First-principles data

Q: What does r2SCAN+rVV10 give for C17H12ClNO (P-1)?
A: The nearest-neighbour H–N distance is 1.02 angstrom, the nearest-neighbour C–H distance is 1.08 angstrom, the nearest-neighbour C–O distance is 1.23 angstrom, the nearest-neighbour spacing d(C–C) is 1.37 angstrom and the nearest-neighbour C–Cl distance is 1.74 angstrom.

Task: estimate the r²SCAN result for KGeH2 (P1).
Answer: nearest-neighbour Ge–H distance 1.59 angstrom and nearest-neighbour K–H distance 2.73 angstrom

Task: estimate the r²SCAN result for Sc4Co3Al16 (P4/mmm).
Answer: nearest-neighbour Co–Al distance 2.28 angstrom, nearest-neighbour spacing d(Al–Al) 2.57 angstrom and nearest-neighbour Sc–Al distance 2.91 angstrom

Q: What does r2SCAN+rVV10 give for TlGe$_{3}$Br$_{7}$ (C2/m)?
A: The nearest-neighbour Ge–Br distance is 2.77 angstrom and the nearest-neighbour Tl–Br distance is 3.40 angstrom.